Simulation summary

Q: What does r²SCAN+rVV10 with HSE06 band edges give for an AlB2-type YSi₂ (101̄0) contact on La₂O₂Se (011̄1) (remark: this method failed a lab check: a barrier's change between two metals on one substrate)?
A: The n-SBH is 1.16 eV and the p-SBH is 2.10 eV.

Task: estimate the r²SCAN with HSE06 band edges result for YAs on top of InP (110) (remark: this method failed a lab check: a barrier's change between two contacts on one III–V crystal; this method failed a lab check: a barrier's change between two nitrides or other such compounds on Si or Ge).
Answer: n-SBH 0.43 eV and p-SBH 0.91 eV